Simulation summary

Task: estimate the PBE+D3(BJ) result for Nb2 S8 Sn1 Zr1 (P3m1, No. 156).
Answer: DOS near E_F (about ±0.4 eV) 0.342 states/eV per atom

Q: What does DFT (PBE) give for Co3Pd (Imm2) (spins alternating (100) planes)?
A: The DOS near E_F (about ±0.4 eV) is 1.820 states/eV per atom, the highest spin magnetic moment among all atomic sites is 1.773 μB and the E − E(FM start) is 257.8 meV per Co atom.

Task: estimate the DFT-LDA result for Cd3 Mg1 O6 Sn2 (P4mm, No. 99) (at 6 GPa).
Answer: DOS near E_F (about ±0.4 eV) 0.075 states/eV per atom

Q: What does rVV10 give for Re2 Se1 Ta2 Te7 (P3m1, No. 156)?
A: The DOS near E_F (about ±0.4 eV) is 0.736 states/eV per atom.

Task: estimate the DFT-LDA result for Al2 As3 B4 N3 (P3m1, No. 156) (on the lattice of Al2B4N3P3) (remark: doubtful).
Answer: DOS near E_F (about ±0.4 eV) 0.298 states/eV per atom

Task: estimate the revTPSS result for Cd1 Pb3 Sn2 Te6 (Amm2, No. 38) (-3% biaxial strain in the (100) plane) (remark: doubtful).
Answer: DOS near E_F (about ±0.4 eV) 0.104 states/eV per atom

Task: estimate the DFT (PBE) result for WRuN2 (P3m1).
Answer: DOS near E_F (about ±0.4 eV) 0.534 states/eV per atom

Task: estimate the r²SCAN+rVV10 result for L12 Fe3Al (spins ferromagnetic).
Answer: DOS near E_F (about ±0.4 eV) 0.429 states/eV per atom, spin polarization ratio near the Fermi energy -47.15 % and highest spin magnetic moment among all atomic sites 2.513 μB
In the lab, Fe3Al (D03, Fm-3m) shows an ordered moment of 2.14 μB (for Fe, the other Fe site, not Fe1).

Q: What does vdW-DF-cx give for S3 Te5 W4 (Pm, No. 6) (+1% uniaxial strain along [010])?
A: The DOS near E_F (about ±0.4 eV) is 0.272 states/eV per atom.

Task: estimate the DFT-LDA result for Cu1 O6 Sn5 (P4mm, No. 99) (-2.4% biaxial strain in the (001) plane).
Answer: DOS near E_F (about ±0.4 eV) 0.139 states/eV per atom, strain energy 12.39 meV/atom and half-trace of the in-plane stress tensor (compression negative) -5.409 GPa

Task: estimate the PBE+D3(BJ) result for Mo1 Se1 Te1 (P21/m, No. 11) (+1.6% biaxial strain in the (001) plane, other dimensions held).
Answer: DOS near E_F (about ±0.4 eV) 0.369 states/eV per atom, strain energy 6.527 meV/atom and half-trace of the in-plane stress tensor (compression negative) 2.928 GPa

Task: estimate the WC result for Al2NAs (Cm).
Answer: DOS near E_F (about ±0.4 eV) 0.046 states/eV per atom

Task: estimate the DFT (PBEsol) result for Ag1 Co1 Cu1 (P3m1, No. 156) (+1.5% shear strain between [11-20] and [0001]).
Answer: DOS near E_F (about ±0.4 eV) 0.847 states/eV per atom, highest spin magnetic moment among all atomic sites 1.640 μB, strain energy 0.441 meV/atom and σ_shear 0.721 GPa

Task: estimate the DFT-LDA result for As1 Br1 Cd2 (P3m1, No. 156).
Answer: DOS near E_F (about ±0.4 eV) 0.322 states/eV per atom

Q: What does DFT (PBEsol) give for Co9 Nb1 Ta1 Ti1 (P4mm, No. 99) (+1.5% biaxial strain in the (110) plane)?
A: The DOS near E_F (about ±0.4 eV) is 1.191 states/eV per atom, the strain energy is 7.844 meV/atom and the half-trace of the in-plane stress tensor (compression negative) is 7.487 GPa.

Task: estimate the r2SCAN meta-GGA result for NbSn3S8 (Pm) (remark: doubtful).
Answer: DOS near E_F (about ±0.4 eV) 0.169 states/eV per atom

Task: estimate the DFT-LDA result for Ni2 Pt1 (I4/mmm, No. 139).
Answer: DOS near E_F (about ±0.4 eV) 1.560 states/eV per atom, spin polarization ratio near the Fermi energy -40.04 % and highest spin magnetic moment among all atomic sites 0.579 μB

Task: estimate the AM05 result for ζ-FeZn13.
Answer: DOS near E_F (about ±0.4 eV) 0.302 states/eV per atom

Q: What does DFT (PBEsol) give for C3 Hf3 N4 Nb4 (Cm, No. 8) (-1% uniaxial strain along [010])?
A: The DOS near E_F (about ±0.4 eV) is 0.337 states/eV per atom, the strain energy is 1.550 meV/atom and the tension-positive uniaxial stress is -4.377 GPa.

Task: estimate the DFT (PBE) result for O8 Ru3 Ti1 (P2/m, No. 10) (-1% biaxial strain in the (001) plane).
Answer: DOS near E_F (about ±0.4 eV) 0.603 states/eV per atom

Q: What does revPBE give for Ni1 Pd1 Rh4 S8 (F-43m, No. 216)?
A: The DOS near E_F (about ±0.4 eV) is 0.633 states/eV per atom.

Q: What does DFT (PBEsol) give for rhombohedral Bi (remark: doubtful)?
A: The DOS near E_F (about ±0.4 eV) is 0.196 states/eV per atom.

Task: estimate the PBE+D3(BJ) result for Re2 Se7 Te1 W2 (Pm, No. 6) (+1.5% uniaxial strain along [100]).
Answer: DOS near E_F (about ±0.4 eV) 0.166 states/eV per atom, strain energy 2.028 meV/atom and tension-positive uniaxial stress 2.229 GPa

Task: estimate the DFT (PBEsol) result for Al7 Nb3 Ni2 (Fmmm, No. 69).
Answer: DOS near E_F (about ±0.4 eV) 0.912 states/eV per atom

Task: estimate the PW91 result for Pb6O (P-31c) (-1% biaxial strain in the (0001) plane).
Answer: DOS near E_F (about ±0.4 eV) 0.444 states/eV per atom

Q: What does DFT-LDA give for MgCd2Mn3Te6 (P4/mmm)?
A: The DOS near E_F (about ±0.4 eV) is 0.422 states/eV per atom, the spin polarization ratio near the Fermi energy is -13.06 % and the highest spin magnetic moment among all atomic sites is 4.461 μB.

Q: What does GFN1-xTB (tight binding) give for Nb1 S1 Se1 (P3m1, No. 156) (+1.6% biaxial strain in the (0001) plane)?
A: The DOS near E_F (about ±0.4 eV) is 1.046 states/eV per atom, the strain energy is 3.525 meV/atom and the half-trace of the in-plane stress tensor (compression negative) is 1.866 GPa.

Q: What does DFT (PBE) give for simple cubic Sb (remark: doubtful)?
A: The DOS near E_F (about ±0.4 eV) is 0.511 states/eV per atom.

Task: estimate the WC result for Ni3 Pd2 (Immm, No. 71) (spins ferromagnetic).
Answer: DOS near E_F (about ±0.4 eV) 1.531 states/eV per atom, spin polarization ratio near the Fermi energy -62.15 % and highest spin magnetic moment among all atomic sites 0.795 μB

Task: estimate the DFT (PBE) result for Sc1 Zn2 (I41/amd, No. 141).
Answer: DOS near E_F (about ±0.4 eV) 0.646 states/eV per atom

Q: What does DFT (PBEsol) give for Au5 Cu3 Sn8 (P-3m1, No. 164)?
A: The DOS near E_F (about ±0.4 eV) is 0.348 states/eV per atom.

Q: What does DFT (PBE) give for Hf1 Ni3 Zr2 (Amm2, No. 38) (+1.2% uniaxial strain along [100])?
A: The DOS near E_F (about ±0.4 eV) is 0.792 states/eV per atom, the strain energy is 0.841 meV/atom and the tension-positive uniaxial stress is 1.327 GPa.